DFT results

Formula & Symmetry & Method & Energy of exfoliation [meV/Å^2] & Exfoliation energy E$_{exf}$ [meV/atom] & Ionization potential of the 2D sheet [eV] & Monolayer electron affinity χ [eV] \\
\hline
NiV$_{2}$F$_{12}$ & P$\bar{1}$, No. 2 & r2SCAN+U+rVV10 & 16.0 & 24 & 9.37 & 6.92 \\